Calculated properties

We ran r2SCAN on CaGa2N4Si in I-42m, tetragonal and found that its electron band mass is 0.25 m_0. We ran r2SCAN+rVV10 on CsRbCl6 in P2/m and found that its electron band mass is 1.80 m_0. We ran r2SCAN+rVV10 on GaSe2Ta4Te6 in Imm2, orthorhombic and found that its electron band mass is 0.99 m_0. When Ni2O4Pd in Cmmm, orthorhombic is calculated with r2SCAN+U, the electron band mass is 0.83 m_0. We ran r2SCAN+rVV10 on C13H10O4 in P-1, triclinic and found that its electron band mass is 5.40 m_0. When CsF6Rb2Y in C2/m, monoclinic is calculated with r2SCAN, the electron band mass is 0.55 m_0. When Cl3FrGe in R3m, rhombohedral is calculated with r2SCAN+rVV10, the electron band mass is 0.58 m_0. When CdCl5CoK in C2/c, monoclinic is calculated with r2SCAN+U+rVV10, the electron band mass is 8.30 m_0. When Mg2NbO6V in R3, rhombohedral is calculated with r2SCAN+U, the electron band mass is 8.60 m_0. We ran r2SCAN+rVV10 on Rb3Pb2SnCl9 in P-3m1 and found that its electron band mass is 0.37 m_0. When Cs3PrHo2S6 in C2/m is calculated with r2SCAN+rVV10, the electron band mass is 0.49 m_0. When ZnSnO3 in R-3c is calculated with r2SCAN, the electron band mass is 0.22 m_0. We ran r2SCAN+U on Sr2LuFeO6 in Fm-3m and found that its electron band mass is 1.60 m_0. When InS4U in P2/m, monoclinic is calculated with r2SCAN+rVV10, the electron band mass is 26.00 m_0. We ran r2SCAN+rVV10 on Ga2STe2 in Cc, monoclinic and found that its electron band mass is 0.32 m_0. When F4MnV in Cmmm, orthorhombic is calculated with r2SCAN+U, the electron band mass is 0.56 m_0. We ran r2SCAN+rVV10 on F8Sn2Zr in C2/m, monoclinic and found that its electron band mass is 6.80 m_0. We ran r2SCAN+rVV10 on cubic dinitrogen tetraoxide in Im-3, cubic and found that its electron band mass is 9.50 m_0. We ran r2SCAN+rVV10 on C6H12CaN4O9S2 in P-1, triclinic and found that its electron band mass is 6.30 m_0. When O6Sb2U in C2/m, monoclinic is calculated with r2SCAN+rVV10, the electron band mass is 16.00 m_0. We ran r2SCAN+rVV10 on CaS4Sr3 in Cmmm, orthorhombic and found that its electron band mass is 0.44 m_0. We ran r2SCAN+rVV10 on C14H8Mn2N12W in P-1, triclinic and found that its electron band mass is 3.30 m_0. We ran r2SCAN on Ca2ScVO6 in P21/c and found that its electron band mass is 1.30 m_0. When KO12P3Pd2 in R-3, rhombohedral is calculated with r2SCAN, the electron band mass is 3.80 m_0.